Simulation summary

Q: What does r2SCAN give for Co at the Σ5 (310)[001] symmetric tilt grain boundary in fcc Ir (one solute atom per 0.94 nm²) (remark: not checked against measurements)?
A: The ΔE_seg,FS from substitutional bulk Ir, minimum-energy site on either fracture surface, negative if bound is -0.71 eV.